Calculated properties

Compound & Symmetry & Method & Magnetic moment [μB/atom] \\
\hline
Mn6TiO8 & Fm-3m & hybrid DFT (HSE06) & 0.00 \\
Ba$_{16}$Cu$_7$Hf$_2$Te$_7$O$_{48}$ & No. 123 & r²SCAN+U & 0.00 \\